We ran HSE06 on r2SCAN geometries on an O atom (bonded to 2 Ga and 2 Zn; 3.45 Å from the defect) at interstitial H (charge +1; as a hydroxyl; nearest metals In at 2.5 Å, Zn at 2.5 Å, Zn at 2.7 Å, Zn at 2.7 Å and In at 2.7 Å) in melt-quenched amorphous InGaZnO4 (quench rate 270 K/ps) (remark: such values missed their lab check; a learned potential made the glass) and found that its ¹⁷O quadrupolar coupling constant C_Q is 2.76 MHz.